DFT results

Calculations on CdI2-type HfSe2 (pressurized to 6 GPa) with r²SCAN+D3(BJ) yield a volume per atom of 22.2 A^3/atom.